First-principles data

According to PBEsol ΔSCF on r²SCAN+rVV10 geometries, a surface O atom (bonded to 2 H and Hf; donating an H bond to O; 0.2 Å above the adsorbate-free surface's top heavy atom) beside intact adsorbed (3-aminopropyl)triethoxysilane on hydroxylated monoclinic HfO2 (-111) facet with 2.3 terminal OH and 2.3 μ-OH groups per nm² (surface coverage 0.76 nm⁻²) (remark: its lab check passed, but had no case like this; partly dissociated, with a bond stretched by over 18%; a bond of the surface opens) has an O 1s core ionization energy (relative to the vacuum level of the surface with no adsorbate, calibrated using one experimental peak) of 538.82 eV and a binding energy offset of the oxygen 1s photoemission peak from the substrate's own peak of 3.47 eV.
According to PBEsol ΔSCF on r²SCAN+rVV10 geometries, a surface O atom (bonded to 3 Zr, and to Si of the adsorbate; 0.7 Å below the adsorbate-free surface's top heavy atom) beside reacted SiH2Cl2 (split into SiH2 (on O) and 2 × Cl (on Zr)) on hydroxylated monoclinic ZrO2 (-111) facet with 4.5 μ-OH groups per nm² (surface coverage 0.75 nm⁻²) (remark: its lab check passed, but had no case like this; other products may be lower) has an O 1s core ionization energy (relative to the vacuum level of the surface with no adsorbate, calibrated using one experimental peak) of 535.75 eV and a binding energy offset of the oxygen 1s photoemission peak from the substrate's own peak of 0.93 eV.
At the r²SCAN ΔSCF on r²SCAN+rVV10 geometries level, an O atom (bonded to H and C, and to Ti of the surface) of intact adsorbed tBuCOOH on bare TiN(100) (coverage 0.86 per nm²) (remark: its lab check passed, but had no case like this; at best metastable, as a reacted form is lower) shows a binding energy of the O 1s photoemission line (zero at the Fermi level, calibrated using one measured line) of 533.20 eV.
At the PBEsol ΔSCF on r²SCAN+rVV10 geometries level, an O atom (in C6H15O3Ti; bonded to C and Ti) of the adsorbed product of the step O-Ti(OiPr)3* + H2O → O-Ti(OH)(OiPr)2* + iPrOH (earlier: Ti(OiPr)4 binds at O-H and loses OiPr as iPrOH) on hydroxylated anatase TiO2 (001) facet with 4.7 singly coordinated OH groups per nm² (surface coverage 0.78 nm⁻²) (remark: its lab check passed, but had no case like this; the real surface's full reconstruction is left out; the product may have lower forms) shows an O 1s core ionization energy (relative to the vacuum level of the surface with no adsorbate, calibrated using one experimental peak) of 536.69 eV and a binding energy offset of the oxygen 1s photoemission peak from the substrate's own peak of 1.01 eV.